Simulation summary

- Al2Ti7O15 (P-1): r²SCAN+U second-order elastic constant C45 -0.2 GPa, second-order elastic constant C46 -0.3 GPa, second-order elastic constant C56 -6.7 GPa
- Li2O2 (R3m): r²SCAN shifted to the HSE06 gap index of refraction at 589 nm for light polarized perpendicular to the c-axis 1.54, refractive index at 589 nm for light polarized along c 1.92
- Ba5Pt2Zn5 (C2/m): DFT (r2SCAN) ρλ along the worst axis 32.3 ×10⁻¹⁶ Ω m²
- Sr4N2ICl (R-3m, #166): r²SCAN with spin–orbit coupling Eg (r2SCAN+SOC) 2.19 eV